First-principles data

1T-MoS₂(0001) surface by r2SCAN+rVV10 -> surface energy 0.22 J/m2
Au8GeS6 (space group Pna21), (001) surface by DFT (r2SCAN) -> surface energy 0.32 J/m2